Computed values

the gas-phase reaction FeCpH(CO)2 → FeCp(CO)2 + H was studied in a collision-limit estimate on r²SCAN-D4//PBE0-D3(BJ) (remark: not checked against measurements), where its common logarithm of an upper bound on the high-pressure-limit rate constant in s⁻¹ at 200 °C equals -12.3, its common logarithm of an upper bound on the high-pressure-limit rate constant in s⁻¹ at 300 °C equals -7.1 and its common logarithm of an upper bound on the high-pressure-limit rate constant in s⁻¹ at 400 °C equals -3.5.
Within a collision-limit estimate on ωB97M-V//PBE0-D3(BJ), the gas-phase reaction Si(OMe)3(OtBu) → Si(OMe)3 + OtBu (remark: not checked against measurements) is found to have a common logarithm of an upper bound on the high-pressure-limit rate constant in s⁻¹ at 200 °C of -38.4, a common logarithm of an upper bound on the high-pressure-limit rate constant in s⁻¹ at 300 °C of -28.2 and a common logarithm of an upper bound on the high-pressure-limit rate constant in s⁻¹ at 400 °C of -20.9.
the gas-phase reaction SnMe3(NEt2) → SnMe3 + NEt2 was studied in a collision-limit estimate on r²SCAN-D4//PBE0-D3(BJ) (remark: not checked against measurements), where its common logarithm of an upper bound on the high-pressure-limit rate constant in s⁻¹ at 200 °C equals -6.2, its common logarithm of an upper bound on the high-pressure-limit rate constant in s⁻¹ at 300 °C equals -1.7 and its common logarithm of an upper bound on the high-pressure-limit rate constant in s⁻¹ at 400 °C equals 1.4.
Within a collision-limit estimate on ωB97M(2)//PBE0-D3(BJ), the gas-phase reaction MoCl3(NH2)2 → MoCl3(NH2) + NH2 (remark: not checked against measurements) is found to have a common logarithm of an upper bound on the high-pressure-limit rate constant in s⁻¹ at 200 °C of -8.3, a common logarithm of an upper bound on the high-pressure-limit rate constant in s⁻¹ at 300 °C of -3.4 and a common logarithm of an upper bound on the high-pressure-limit rate constant in s⁻¹ at 400 °C of -0.1.
the gas-phase reaction CoEt(CO)4 → CoEt(CO)3 + CO was studied in a collision-limit estimate on ωB97M-V//PBE0-D3(BJ) (remark: not checked against measurements), where its common logarithm of an upper bound on the high-pressure-limit rate constant in s⁻¹ at 200 °C equals 8.4, its common logarithm of an upper bound on the high-pressure-limit rate constant in s⁻¹ at 300 °C equals 10.0 and its common logarithm of an upper bound on the high-pressure-limit rate constant in s⁻¹ at 400 °C equals 11.1.
the gas-phase reaction GaMe2(NH2) → GaMe(NH2) + Me was studied in a collision-limit estimate on PBE0-D3(BJ) (remark: not checked against measurements), where its common logarithm of an upper bound on the high-pressure-limit rate constant in s⁻¹ at 200 °C equals -16.0, its common logarithm of an upper bound on the high-pressure-limit rate constant in s⁻¹ at 300 °C equals -10.0 and its common logarithm of an upper bound on the high-pressure-limit rate constant in s⁻¹ at 400 °C equals -5.8.
Within a collision-limit estimate on PBE0-D3(BJ), the gas-phase reaction Ga(OAc) → Ga + OAc (remark: not checked against measurements) is found to have a common logarithm of an upper bound on the high-pressure-limit rate constant in s⁻¹ at 200 °C of -31.9, a common logarithm of an upper bound on the high-pressure-limit rate constant in s⁻¹ at 300 °C of -23.4 and a common logarithm of an upper bound on the high-pressure-limit rate constant in s⁻¹ at 400 °C of -17.5.
the gas-phase reaction GaMe2(NHMe) → GaMe2 + NHMe was studied in a collision-limit estimate on PBE0-D3(BJ) (remark: not checked against measurements), where its common logarithm of an upper bound on the high-pressure-limit rate constant in s⁻¹ at 200 °C equals -19.0, its common logarithm of an upper bound on the high-pressure-limit rate constant in s⁻¹ at 300 °C equals -12.4 and its common logarithm of an upper bound on the high-pressure-limit rate constant in s⁻¹ at 400 °C equals -7.8.
the gas-phase reaction Pb(NMe2) → Pb + NMe2 was studied in a collision-limit estimate on CCSD(T)//PBE0-D3(BJ) (remark: not checked against measurements; spin-orbit coupling is treated only roughly), where its common logarithm of an upper bound on the high-pressure-limit rate constant in s⁻¹ at 200 °C equals -0.1, its common logarithm of an upper bound on the high-pressure-limit rate constant in s⁻¹ at 300 °C equals 2.7 and its common logarithm of an upper bound on the high-pressure-limit rate constant in s⁻¹ at 400 °C equals 4.6.
Within a collision-limit estimate on ωB97M(2)//PBE0-D3(BJ), the gas-phase reaction AlCl2(NHMe) → AlCl2 + NHMe (remark: not checked against measurements) is found to have a common logarithm of an upper bound on the high-pressure-limit rate constant in s⁻¹ at 200 °C of -27.2, a common logarithm of an upper bound on the high-pressure-limit rate constant in s⁻¹ at 300 °C of -19.2 and a common logarithm of an upper bound on the high-pressure-limit rate constant in s⁻¹ at 400 °C of -13.6.
the gas-phase reaction InMe2(tBu) → InMe2 + tBu was studied in a collision-limit estimate on CCSD(T)//PBE0-D3(BJ) (remark: not checked against measurements), where its common logarithm of an upper bound on the high-pressure-limit rate constant in s⁻¹ at 200 °C equals -5.6, its common logarithm of an upper bound on the high-pressure-limit rate constant in s⁻¹ at 300 °C equals -1.3 and its common logarithm of an upper bound on the high-pressure-limit rate constant in s⁻¹ at 400 °C equals 1.7.
the gas-phase reaction GaCl2I → GaClI + Cl was studied in a collision-limit estimate on PBE0-D3(BJ) (remark: not checked against measurements), where its common logarithm of an upper bound on the high-pressure-limit rate constant in s⁻¹ at 200 °C equals -25.4, its common logarithm of an upper bound on the high-pressure-limit rate constant in s⁻¹ at 300 °C equals -18.0 and its common logarithm of an upper bound on the high-pressure-limit rate constant in s⁻¹ at 400 °C equals -12.8.